Crystal & Space group & System & Method & Remark & Result \\
\hline
Zr6AgGa & Pm-3 & - & BLYP & - & density of states within about 0.2 eV of the Fermi level 1.008 states/eV per atom \\
BaCaCuAg & Amm2 & - & HSE06 & - & density of states within about 0.2 eV of the Fermi level 0.556 states/eV per atom; mean Fermi velocity 4.800 10⁵ m/s \\
SrNiPtZn$_{2}$ & Cmcm & - & AM05 & doubtful & density of states within about 0.2 eV of the Fermi level 0.355 states/eV per atom \\
Sr$_{2}$LuWO$_{6}$ & C2/m & applied [100]–[010] shear of +6.75% & optB88-vdW & - & density of states within about 0.2 eV of the Fermi level 0.371 states/eV per atom; energy relative to the unstrained cell 9.553 meV/atom; shear stress 3.835 GPa \\
Ta$_{2}$Pb & Cmcm & - & optB86b-vdW & - & density of states within about 0.2 eV of the Fermi level 0.532 states/eV per atom \\
CdSe & Fm$\bar{3}$m & (001)-plane biaxial strain: +1% & r2SCAN & - & density of states within about 0.2 eV of the Fermi level 0.172 states/eV per atom; mean Fermi velocity 3.077 10⁵ m/s; energy relative to the unstrained cell 1.476 meV/atom; mean in-plane stress, positive in tension 1.225 GPa \\
Ag$_{3}$Au$_{2}$Zn & P4/mmm & - & LAK & - & density of states within about 0.2 eV of the Fermi level 0.262 states/eV per atom \\
MgRh$_{2}$NiC & P4/mmm & - & rev-vdW-DF2 & - & density of states within about 0.2 eV of the Fermi level 0.288 states/eV per atom \\
NiSn & Cmcm & - & HSE06 & - & density of states within about 0.2 eV of the Fermi level 0.327 states/eV per atom; mean Fermi velocity 8.940 10⁵ m/s \\
LaNiZnSi & R3m & - & HSE06 & - & density of states within about 0.2 eV of the Fermi level 0.467 states/eV per atom; mean Fermi velocity 4.962 10⁵ m/s \\
TaInS2 & P-6m2 & -1.2% uniaxial strain along [0001] & TM & - & density of states within about 0.2 eV of the Fermi level 0.315 states/eV per atom; mean Fermi velocity 4.790 10⁵ m/s; energy relative to the unstrained cell 1.454 meV/atom; uniaxial stress, positive in tension -1.831 GPa \\
Ni3Sn & Pm-3m & on the lattice of Ni3Ga & LDA & - & density of states within about 0.2 eV of the Fermi level 0.588 states/eV per atom; mean Fermi velocity 1.650 10⁵ m/s; largest spin moment on one atom 0.000 μB \\
ScV$_{2}$N$_{2}$ & Immm & - & r²SCAN-L & - & density of states within about 0.2 eV of the Fermi level 0.507 states/eV per atom \\
Sc$_{2}$NiZn & P4/mmm & - & LDA & - & density of states within about 0.2 eV of the Fermi level 0.661 states/eV per atom \\
Er2BiO2 & I4/mmm & on the lattice of La2BiO2 & PBEsol & - & density of states within about 0.2 eV of the Fermi level 2.738 states/eV per atom; spin polarisation near the Fermi level -91.76 %; largest spin moment on one atom 2.676 μB \\
Fe$_{2}$Ni$_{2}$Ga & R$\bar{3}$m & - & r2SCAN & - & density of states within about 0.2 eV of the Fermi level 0.789 states/eV per atom; spin polarisation near the Fermi level -60.88 %; largest spin moment on one atom 2.877 μB \\
Ir2ZnGa & Fm-3m & - & HSE06 & - & density of states within about 0.2 eV of the Fermi level 0.182 states/eV per atom; mean Fermi velocity 12.69 10⁵ m/s \\
bcc K & - & (001)-plane biaxial strain: +2% & r²SCAN+rVV10 & - & density of states within about 0.2 eV of the Fermi level 0.705 states/eV per atom; mean Fermi velocity 8.899 10⁵ m/s; energy relative to the unstrained cell 0.663 meV/atom; mean in-plane stress, positive in tension 0.069 GPa \\
HfNiZn$_{2}$ & F$\bar{4}$3m & - & r2SCAN & - & density of states within about 0.2 eV of the Fermi level 0.402 states/eV per atom; mean Fermi velocity 4.124 10⁵ m/s \\
Sr$_{2}$RhZn & Amm2 & - & PBEsol & - & density of states within about 0.2 eV of the Fermi level 0.529 states/eV per atom; mean Fermi velocity 4.123 10⁵ m/s; shear modulus (Hill average) 18.75 GPa; Young's modulus (Hill average) 47.43 GPa; Drude plasma energy (mean over directions) 3.414 eV; resistivity times mean free path, ρλ (mean over directions) 21.84 10⁻¹⁶ Ω m² \\
Ge3C & P-4m2 & - & PBEsol & - & density of states within about 0.2 eV of the Fermi level 0.109 states/eV per atom; shear modulus (Hill average) 65.71 GPa; Young's modulus (Hill average) 162.2 GPa; elastic constant C11 180.4 GPa; elastic constant C12 55.21 GPa; elastic constant C13 65.50 GPa \\
Ca$_{3}$Ag$_{2}$Si & P4/mmm & fixed Ca$_{3}$Ag$_{2}$Ga cell & LDA & - & density of states within about 0.2 eV of the Fermi level 0.482 states/eV per atom \\
ScPtPd2 & P4/mmm & at 5 GPa & AM05 & - & density of states within about 0.2 eV of the Fermi level 0.743 states/eV per atom; mean Fermi velocity 3.635 10⁵ m/s \\
MgHfZrAg & P4mm & - & mBEEF & - & density of states within about 0.2 eV of the Fermi level 0.396 states/eV per atom; mean Fermi velocity 4.952 10⁵ m/s \\